Computed values

Crystal, Space group, System, Method, Remark, Result
monoclinic Au4Ag2Sn3, "C2/m, no. 12", -, DFT (r2SCAN), without LO-TO splitting, highest optical phonon frequency at Γ 157 cm-1
cubic Ag3BiSe4, "P-43m, no. 215", -, PET-MAD-S 1.6 (machine-learned potential), without LO-TO splitting, highest optical phonon frequency at Γ 164 cm-1
rhombohedral MgBe2Zn2S5, "R3m, no. 160", -3% biaxial strain in the (10-10) plane, DFT (r2SCAN), -, directionally averaged hole effective mass (harmonic mean) 0.564 m0; energy difference ΔE with respect to the unstrained lattice 16.71 meV atom⁻¹; avg. in-plane stress (+ = tension) -4.955 GPa
rhombohedral Sr2AgO2I, "R-3m, no. 166", -, DFT (LDA), -, mean atomic volume 23.1 A^3/atom
trigonal Ga3B5N5As3, "P3m1, no. 156", on the lattice of Al3B5N5As3, DFT (LDA), -, DOS within ~0.4 eV of EF 0.293 states/eV per atom
PdPt5, C2/m, -2.25% uniaxial strain along [010], DFT (r2SCAN), -, longest Pt bond length in the first coordination shell 2.816 Å; average Poisson strain 0.830 %
orthorhombic HCl (hydrogen chloride), "Pnma, no. 62", at 3 GPa, rev-vdW-DF2, -, electron effective mass 0.66 m0
trigonal ScYAl2O6, "P-3m1, no. 164", -, SevenNet-l3i5+D3(BJ) (machine-learned potential), -, c44 130.3 GPa; ν (Hill average) 0.299; vL (polycrystal) 8.417 km s⁻¹; transverse elastic wave velocity in the polycrystal 4.509 km s⁻¹; Debye temperature ΘD from the average sound velocity 672.0 K